r2SCAN gives trigonal CaMgCu₂P₂ [P3̄m1, #164] an E_f of -0.75 eV per atom.
PBEsol predicts that cubic ScRh₂Pb [Fm3̄m, #225] has a density of 11.31 g/cm³ and a Fermi-level density of states of 1.26 per eV per atom.
r2SCAN predicts that monoclinic Fe₅CoP₂ [C2, #5] has a density of 7.36 g/cm³, a formation energy with respect to competing phases of 31 meV/atom, an atomization energy per atom of 4.62 eV per atom and a Fermi-level density of states of 0.57 per eV per atom.
r2SCAN+U+rVV10 predicts that monoclinic CoThI₆ [C2, #5] has an E_f of -0.94 eV per atom.
r2SCAN predicts that hexagonal ScIr₃B₂ [P6/mmm, #191] (remark: the magnetic order is undecided) has a max. atomic moment of 0.25 μ_B, a net magnetization of 0.00 T, an absolute spin polarisation at the Fermi level of 0.0 % and a lowest energy among non-FM spin configurations, referenced to FM of -1 meV per magnetic atom.
PBE gives rhombohedral La₂GeHI [R3m, #160] a calculated minimum vertical gap between the valence and conduction bands of 1.07 eV.
r2SCAN+U predicts that monoclinic Sr₃CoPdO₅ [C2/c, #15] has an E_f of -2.27 eV per atom.
PBEsol predicts that monoclinic Li₂RaZn₂O₄ [C2/m, #12] has a density of 6.56 g/cm³.
r2SCAN gives orthorhombic Mg₅Tl₂ [Ibam, #72] a calculated E_gap of 0.00 eV.
HSE06 predicts that hexagonal KMgI₃ [P6₃/m, #176] has a calculated E_gap of 4.30 eV.
r2SCAN predicts that triclinic GdRh₅H₄ [P1, #1] has a max. atomic moment of 6.91 μ_B, a net magnetization of 0.73 T, an absolute spin polarisation at the Fermi level of 0.0 % and a lowest energy among non-FM spin configurations, referenced to FM of 0.0 meV per magnetic atom.
r2SCAN+rVV10 predicts that monoclinic MnCrO₃(OH) [P2₁, #4] has a magnetic moment of 0.00 μB/atom.
r2SCAN predicts that trigonal sodium lanthanum disulfide (NaLaS₂) [P3̄m1, #164] has a volume per atom of 25.9 A^3/atom.
PBE predicts that rhombohedral Gd₂PtAl₆Si₄ [R3̄m, #166] has a calculated E_gap of 0.00 eV.
r2SCAN gives orthorhombic LiLaS₂ [Pnma, #62] a calculated E_gap of 1.72 eV.
r2SCAN gives triclinic NaVWO₆ [P1̄, #2] an E_f of -2.42 eV per atom.